Computed values

## bare, unpassivated amorphous InGaZnO<sub>4</sub>, F atom (bonded to W, and to Ga of the surface) of intact adsorbed WF6, at a coverage of 0.86/nm²
HSE06 ΔSCF on r2SCAN+rVV10 geometries results
remark: its lab check passed, but had no case like this; one small patch, and a learned potential made the glass; partly dissociated, with a bond stretched by over 18%; a bond of the surface opens
F 1s XPS binding energy referred to the vacuum level of the surface before adsorption and calibrated to a single measured peak: 691.61 eV

## bare Ru(0001) surface, H2 adsorbed on a full inhibitor layer of bis(dimethylamino)dimethylsilane (bound by SiMe2(NMe2)2 → SiC6H17N2* + ½ H2; 1.9 per nm²), surface cell area 1.57 nm², p = 10 Pa
transition-state theory on rev-vdW-DF2//r2SCAN+rVV10 results
remark: r2SCAN+rVV10 missed its lab check on layers' densities and losses; the reference surface relaxed to a lower form
log10 of the equilibrium fractional coverage of the molecular (non-dissociated) precursor state at 250 °C, ignoring its reactions: -8.8

## gaseous SiCl2(SMe2), name: dichloro(dimethyl sulfide)silicon
ωB97X-D3(BJ) results
Si Hirshfeld charge: 0.09 e
Hirshfeld (stockholder) charge of each Cl atom: -0.20 e
Hirshfeld charge on the dimethyl sulfide ligand: 0.30 e

## 4H-SiC, Sb<sub>C</sub> defect, 4H, hex. C site, net charge +1, 1E+20 defects/cc, excl. free-carrier scattering, orientation avg.
r2SCAN + T-matrix and Boltzmann transport results
remark: this method missed its lab check on dopants that give free carriers; the defect's scattering is probably a little low
relative lowering of the 300 K lattice thermal conductivity: 66 %
additional thermal resistivity at room temperature: 4.5 m K/kW